Within DFT-HSE06, Si(001)/NiSi2(001) heterointerface with Sn atoms occupying Si sites (sheet concentration of 1.69×10¹⁴ atoms/cm²) (remark: an idealized interface; the same calculation in r2SCAN failed its lab check) is found to have a segregation energy from bulk Si of -0.03 eV, a bulk-to-interface segregation energy ΔE_seg (NiSi2 bulk reference) of -0.72 eV, a partition energy in NiSi2 relative to Si of 0.69 eV and a dopant-induced shift of the electron Schottky barrier of -0.03 eV.
bcc Na (110) on orthorhombic BaSi2O5 (100) was studied in r2SCAN+rVV10 (remark: this method failed a lab check: work of separation), where its work of separation per unit area equals 0.39 J/m².
the hexagonal CdSe (10-10)/trigonal BaMg2As2 (10-11) heterojunction was studied in r2SCAN+rVV10 with HSE06 band edges, where its valence band offset ΔEv (positive if lower in BaMg2As2) equals -0.62 eV and its conduction band offset ΔEc (positive if lower in BaMg2As2) equals -0.74 eV.
Within DFT-r2SCAN, crystalline MoTaN2/amorphous ZrO2, with 2 interfacial O atoms per nm² (remark: a learned potential made the glass; this method failed its lab check) is found to have an effective work function (EWF) of 4.012 eV.
cubic RuAl (111) on rhombohedral Bi2Se3 (0001) was studied in r2SCAN+rVV10, where its minimum distance across the interface d_min equals 2.48 Å and its interfacial dipole equals -0.82 eV.
Within HSE06 with spin–orbit coupling, Hg0.3125Zn0.6875Se0.9375Te0.0625/Hg0.375Zn0.625S0.375Se0.625, strained to ZnSe (001) is found to have a conduction band offset ΔEc (positive if lower in Hg0.3125Zn0.6875Se0.9375Te0.0625) of -0.099 eV, a valence band offset ΔEv (positive if lower in Hg0.375Zn0.625S0.375Se0.625) of 0.290 eV, a theoretical Eg(Hg0.3125Zn0.6875Se0.9375Te0.0625) of 1.158 eV and a theoretical Eg(Hg0.375Zn0.625S0.375Se0.625) of 1.349 eV.
Within HSE06 with spin–orbit coupling, InSb/Hg0.375Mg0.625S0.0625Te0.9375, strained to InSb (110) (remark: this method failed a lab check: barrier for electrons) is found to have a conduction band offset ΔEc (positive if lower in InSb) of 0.347 eV.
interfacial silicon impurity on germanium lattice sites, NiGe(101) on Ge(111) (sheet concentration of 1.79×10¹⁴ atoms/cm²) was studied in DFT-HSE06 (remark: a coarse k-mesh; an idealized interface; the same calculation in r2SCAN failed its lab check), where its dopant-induced shift of the electron Schottky barrier equals 0.01 eV.
Within r2SCAN+rVV10, single-layer MoSSe (S side down)/Rh (111) is found to have an unrelaxed W_sep of 1.664 J/m², an interfacial spacing of 2.164 Å, a contact work function of 5.215 eV and a vacuum level shift on adding the 2D layer of -0.849 eV.
orthorhombic Cs2Se3 (010) on tetragonal PbTiO3 (100) was studied in r2SCAN+rVV10, where its work of separation per unit area equals 0.68 J/m², its minimum distance across the interface d_min equals 2.79 Å and its interfacial dipole equals -1.95 eV.
Within DFT-r2SCAN, the amorphous Y0.6Ti0.4O1.7/GaN insulator-semiconductor interface (remark: a learned potential made the glass) is found to have an insulator density of 4.413 g cm⁻³ and a gate dielectric optical permittivity ε_opt of 4.083.
the amorphous AlN0.27O1.09/Si3Ge insulator-semiconductor interface was studied in dielectric-dependent PBE0 (remark: a learned potential made the glass; this method failed its lab check), where its theoretical insulator band gap equals 5.922 eV.
single-layer WSi2N4/HfSiS was studied in r2SCAN+rVV10, where its unrelaxed W_sep equals 0.319 J/m², its interfacial spacing equals 3.273 Å, its contact work function equals 4.750 eV and its vacuum level shift on adding the 2D layer equals -0.077 eV.
the amorphous Mg0.9Al0.1O1.05/GaN insulator-semiconductor interface was studied in dielectric-dependent PBE0 (remark: a learned potential made the glass), where its theoretical insulator band gap equals 5.724 eV.
Within r2SCAN+rVV10, Fm-3m LaN(100) on I4/mmm Ba4Sb2O(001) is found to have a work of separation per unit area of 0.59 J/m², a minimum distance across the interface d_min of 2.77 Å and an interfacial dipole of -0.61 eV.
Within a dielectric-dependent hybrid with spin–orbit coupling, BiLu0.75Sc0.25O3/Ba0.5Sr0.5Zr0.5Ti0.5O3, strained to Ba0.5Sr0.5Zr0.5Ti0.5O3 (001) (remark: this method failed a lab check: barrier for electrons) is found to have a conduction band offset ΔEc (positive if lower in BiLu0.75Sc0.25O3) of -0.424 eV.
Pca21 ZrO2(110) on Pm-3m RuAl(110) was studied in r2SCAN+rVV10 (remark: an idealized interface; this method failed its lab check), where its clamped-ion inverse interface capacitance equals -0.6 m²/F and its interface contribution to EOT (frozen ions) equals -0.2 Å.
Within r2SCAN+rVV10, hexagonal Ru (10-11) on monoclinic ZrO2 (110) is found to have a minimum distance across the interface d_min of 2.03 Å and an interfacial dipole of 1.43 eV.
the hexagonal BN (0001)/hexagonal Al5C3N (0001) heterojunction was studied in r2SCAN+rVV10 with HSE06 band edges, where its valence band offset ΔEv (positive if lower in Al5C3N) equals -2.15 eV and its conduction band offset ΔEc (positive if lower in Al5C3N) equals 1.07 eV.
the cubic CdS (110)/orthorhombic BiInO3 (010) heterojunction was studied in r2SCAN+rVV10 with HSE06 band edges, where its valence band offset ΔEv (positive if lower in BiInO3) equals 0.49 eV.
Within r2SCAN+rVV10 with HSE06 band edges, the monoclinic V2O5 (001)/cubic BP (111)B heterojunction is found to have a valence band offset ΔEv (positive if lower in BP) of -1.88 eV and a conduction band offset ΔEc (positive if lower in BP) of -0.99 eV.
InAs/Hg0.4375Cd0.0625Mg0.5S0.4375Te0.5625, strained to InAs (110) was studied in HSE06 with spin–orbit coupling, where its valence band offset ΔEv (positive if lower in Hg0.4375Cd0.0625Mg0.5S0.4375Te0.5625) equals 0.396 eV, its theoretical Eg(InAs) equals 0.300 eV and its theoretical Eg(Hg0.4375Cd0.0625Mg0.5S0.4375Te0.5625) equals 1.274 eV.
Within r2SCAN with HSE06 band edges, RuB2 in contact with AlGaAs2 (110) (remark: this method failed its lab check) is found to have a Schottky barrier Φn of 0.84 eV and a Schottky barrier Φp of 0.90 eV.
Within r2SCAN with HSE06 band edges, Ni3Sn4 in contact with AlP (001) (remark: this method failed its lab check) is found to have a Schottky barrier Φn of 0.90 eV and a Schottky barrier Φp of 1.35 eV.